1. ordered Sn$_{0.5}$Ge$_{1.5}$O$_3$ [R3]: HSE06 effective mass of electrons 1.29 m₀